When CaZn3Ge2(1 0 0) surface (space group C2/m) (21.5 Å thin film) is calculated with DFT-LDA, the work function is 4.31 eV.